Simulation summary

Compound; Symmetry; Case; Theory; Remark; Result; experiment
Hf₅ZnSb₃; P6₃/mcm; -; r2SCAN; -; "unit cell dimension a 8.557 Å; cell parameter along the c axis 5.749 Å"; a = 8.514, c = 5.747 Å (Hf5Sn3Cu type)
Ti in place of one Co atom 1.9 Å below the ferromagnetic Co(0001) surface; -; -; r²SCAN+rVV10 on rescaled rev-vdW-DF2 geometries; the same calculation in rev-vdW-DF2 missed its lab check on pure metals; "E_f(Ti_Co) vs. solid Ti and FM bulk Co -0.31 eV; energy of the impurity at this site relative to the same kind of site 4.0 Å deep (negative means more stable here) -0.05 eV"; -
diamond cubic Si; -; complex formed by F in an interstitial position and a substitutional B impurity, charge 0, C1 but nearly Cs symmetry, local vibrational mode: the 2nd highest of 4, shared by the defect's B and F; r2SCAN; -; "fractional contribution of the defect's boron atom to the kinetic energy of the mode 0.63; fractional contribution of the defect's fluorine atom to the kinetic energy of the mode 0.20; squared amplitude of the normalized mass-weighted eigenvector on a Si atom 2.08 Å from the defect B 0.10; squared amplitude of the normalized mass-weighted eigenvector on a Si atom 1.74 Å from the defect F 0.04; angle between ⟨111⟩ and the displacement of the defect B atom 6 °"; -
O vacancy near the interface of m-HfO₂(001) on a-SiO₂; -; 0.6 Å into the amorphous SiO2 from interface 2, at a site bonded to 1 Hf + 1 Si, Fermi level at the VBM of monoclinic HfO2, against O2 molecules; HISS; "one site in one model; not checked against measurements"; "E_f (q = +1) 2.12 eV; E_f (q = 0) 5.91 eV; E_f (q = -1) 11.94 eV; E_f (q = -2) 18.57 eV"; -
hydroxylated m-ZrO₂(1̄11) slab carrying 4.5 bridging OH per nm²; -; "HfCl4 adsorbed on a full inhibitor layer of bis(dimethylamino)dimethylsilane (bound by SiMe2(NMe2)2 + H* → SiC4H12N* + C2H7N; 2.3 per nm²), less one molecule per cell,, surface cell area 1.33 nm²"; ωB97M-V//r²SCAN+rVV10; "not checked against measurements; includes a rearrangement of the surface"; molecular ΔE_ads (negative for binding) -3.58 eV; -
vacant O site near the boundary between non-crystalline HfO₂ and non-crystalline Al₂O₃; -; 1.9 Å into the amorphous HfO2 from interface 1, total charge +2, reaction: H in the O vacancy + H on a nearby anion → the vacancy + H2; r2SCAN; "one path at one site in one model; not checked against measurements"; reverse activation energy 2.42 eV; -
hydroxylated α-cristobalite SiO₂(101) (single silanols, 4.9 OH/nm²); -; "C atom (in C9H17HfN2; bonded to 3 H and N; one of 4 alike) of the adsorbed product of the step O-H* + HfCp(NMe2)3 → O-Hf(C5H5)(NMe2)2* + HNMe2, surface coverage 0.61 nm⁻²"; HSE06 ΔSCF on r²SCAN+rVV10 geometries; "its lab check passed, but had no case like this; the product may have lower forms"; C 1s XPS peak position on a binding-energy scale zeroed at the adsorbate-free surface's vacuum level and calibrated with one measured line 291.14 eV; -
amorphous InGaZnO₄ with 6.9 OH/nm²; -; "reaction O-H* + Ru(EtCp)2 → O-Ru(EtCp)* + EtCpH (Ru(EtCp)2 = bis(ethylcyclopentadienyl)ruthenium) at a full inhibitor layer of butanethiol (bound by BuSH + OH* → C4H9S* + H2O; 5.2 per nm²), less one molecule per cell,, 1.16 nm² surface unit cell, gas-phase pressure of 10 Pa"; transition-state theory on HSE06-D3(BJ)//r²SCAN+rVV10; "not checked against measurements; a higher saddle may lie on the way; a lower path may exist; a spectator ligand has slipped on or left its metal; one patch of a glass that a learned potential made; the reference layer relaxed to a lower form; the slab has a lower form; with estimated vibrations"; "base-10 logarithm of the per-site net rate in s⁻¹ at 150 °C, assuming no competing reactions -49.6; base-10 logarithm of the per-site net rate in s⁻¹ at 250 °C, assuming no competing reactions -40.4; base-10 logarithm of the per-site net rate in s⁻¹ at 350 °C, assuming no competing reactions -34.2"; -
HfO₂/nitrided SiO₂/Si(001); -; "Si atom (bonded to 3 Si at 2.35 to 2.40 Å; 0.0 Å from the defect's centre; 0.5 Å into the Si from the Si/SiO2 interface at the channel's lower face) at a Si dangling bond (backed by three Si) (charge 0; spin moment 1 μB; 0.5 Å into the Si from the Si/SiO2 interface at the channel's lower face) in a stack"; HSE06; one small model of the interface; ground-state intrinsic atomic orbital (IAO) charge on the silicon atom -0.03 e; -
gas-phase dipolar dissociation e⁻ + Cu(NH₂) → Cu⁺ + NH₂⁻ + e⁻; -; -; ωB97M-V//ωB97X-D3(BJ); not checked against measurements; reaction threshold energy from thermochemistry at 0 K 9.60 eV; -
Ru(0001) (clean surface); -; ordered monolayer of the thiol C12H10S (R-SH → RS* + ½ H2, R = biphenyl-4-yl), Γ = 3.97 molecules nm⁻², 2/cell; optB88-vdW on rev-vdW-DF2 geometries; not checked against measurements; energy change per molecule on reaction of the gas with the uncoated surface (negative if energy is released) -2.95 eV; -
SiCl₄ adsorbed on the silicon-terminated (112) face of tetragonal MoSi₂ already covered with 7.3 nitrogen atoms per square nanometer; -; supercell area of 1.24 nm²; RPBE//rev-vdW-DF2; "the same calculation in rev-vdW-DF2 missed its lab check on clean surfaces; the surface itself rearranges; the layer has a lower arrangement that the search missed; may include a further rebuilding of the surface"; "surface binding energy of the adsorbate, E_b (negative if bound) 0.27 eV; change in adsorption energy relative to the clean surface (positive = weaker binding) 0.04 eV"; -
In-Ga-Zn oxide (amorphous, 5:1:3 metal atomic ratio); -; "O atom (neighbours Zn at 1.84 Å (which has 3 O), Zn at 2.01 Å (5 O), In at 2.18 Å (6 O), In at 2.22 Å (6 O); 3.13 Å from the defect) at an O vacancy (charge +2; the missing O was bonded to 1 Ga and 2 Zn; nearest metals Zn at 2.4 Å, Zn at 2.5 Å, Ga at 2.7 Å, In at 2.9 Å and Ga at 3.4 Å), spectrum broadened by 1 eV, photon energies calibrated using the experimental ZnO peak"; r²SCAN with half a core hole; "such values missed their lab check; a learned potential made the glass"; "leading-edge position of the O K-edge XAS at σ_abs = 0.25 Mb 530.99 eV; centre of gravity of the oxygen K-edge X-ray absorption spectrum over 528–548 eV 538.77 eV; energy of the 1st of 3 peaks in the oxygen K-edge X-ray absorption spectrum 535.0 eV; E_peak (O K-edge XAS, 2nd of 3 peaks) 538.4 eV; O K-edge XANES peak position (peak 3 of 3) 540.1 eV"; -
reaction C2* → 2 C* on Ru/Si-terminated CsCl-type RuSi(110); -; -; RPBE//rev-vdW-DF2; not checked against measurements; reaction energy for separately adsorbed reactants and products 0.55 eV; -
cyclo[CCH₂CH₂CHCCH₂CH₂CH](ads) on Ir(111); -; -; rev-vdW-DF2; -; "adsorbate net charge from Bader charge analysis -0.35 e; adsorption-induced work function shift Δφ for a surface area of 1.03 nm² per adsorbate -1.26 eV; highest unscaled harmonic adsorbate frequency ω_max 2965 cm^-1"; -
T-phase (P42/nmc) HfO₂ (110) film with 6 layers of metal ions and vacuum on both sides; -; indexed with a = 3.6 Å, b = 3.6 Å, c = 5.2 Å, 1 × (O → NH) per 26 Å² on each surface; HSE06 on r²SCAN+rVV10 geometries; not checked against measurements; total energy of the corresponding bulk phase relative to the bulk m-phase (P21/c) 154.7 meV per cation; -
Zr3In; Pm-3m; -; RPBE + Boltzmann transport with electron-phonon scattering; the same calculation in r2SCAN missed its lab check; "electron-phonon resistivity ρ_e-ph at T = 295 K 33.1 micro-ohm cm; phonon-limited electron mean free path at 295 K, calculated as ρλ divided by the phonon-limited resistivity 4.62 nm"; -
interstitially H-doped Σ5 (310)[001] symmetric tilt GB in CsCl-type NiAl; -; with 1.29 solute atoms per square nanometre; PBEsol; not checked against measurements; segregation energy from the same sort of site in bulk NiAl (negative if bound) at the most stable site -0.75 eV; -
gaseous toluene; -; "C atom (bonded to H and 2 C; the 3rd highest in binding energy of 3 such; one of 2 alike), in the isolated-molecule limit"; RPBE ΔSCF on r²SCAN+rVV10 geometries; -; "C 1s core ionization energy (vacuum-level reference, calibrated using one measured peak) 289.95 eV; C 1s BE shift from C with 4 bonded H neighbors in CH₄ vapor -0.89 eV"; -
fluorinated α-Al₂O₃(0001), θ(F) = 15.3 nm⁻²; -; reaction Al* + F* + HCl(g) → AlCl* + HF(g) at a top Al atom (originally bonded to 3 O and 3 F), 1.37 nm² supercell; r²SCAN+rVV10; not checked against measurements; ligand uptake energy (negative = exothermic) 1.15 eV; -
gaseous Ga(MeCp); -; name: (methylcyclopentadienyl)gallium; binary-encounter-Bethe (BEB) theory on Hartree-Fock orbitals with an ωB97M-V threshold; not checked against measurements; "electron-impact ionization rate constant (Maxwellian EEDF, T_e = 2 eV) 1e-15 m³/s; electron-impact ionization rate constant (Maxwellian EEDF, T_e = 3 eV) 5.9e-15 m³/s; electron-impact ionization rate constant (Maxwellian EEDF, T_e = 5 eV) 3e-14 m³/s; electron-impact ionization rate constant (Maxwellian EEDF, T_e = 10 eV) 1.3e-13 m³/s"; -
an O vacancy near the interface of amorphous La2O3 on amorphous SiO2; -; 3.1 Å into the amorphous La2O3 from interface 1, total charge +1, reaction: H in the O vacancy → the vacancy + H on a nearby anion; HISS + transition-state theory with a kT/h prefactor; "one path at one site in one model; a lower spin state wasn't relaxed; not checked against measurements"; "common logarithm of the forward rate coefficient in s⁻¹, with zero-point correction, at 125 °C -24.4; common logarithm of the forward rate coefficient in s⁻¹, with zero-point correction, at 400 °C -8.9"; -
reaction [Ce(C₅H₇O₂)(H₂O)₇]²⁺ ⇌ [Ce(C₅H₇O₂)(OH)(H₂O)₅]⁺ + H₂O + H⁺ in aqueous solution; -; ligand, in any protonation state: acetylacetonate; PBE0-D3(BJ)/SMD//B3LYP-D4 with no outer waters and a literature proton hydration energy; "the same calculation in ωB97M-V/SMD missed its lab check; the method's mean absolute error on like measurements is 4.1 log units"; −log K_a at 25 °C 12.2; -
gas-phase reaction W(C2H4)(CO)5 → W(C2H4)(CO)4 + CO; -; -; r²SCAN-D4//PBE0-D3(BJ); this method missed its lab check; bond strength as the dissociation enthalpy at T = 298 K 167.1 kJ/mol; -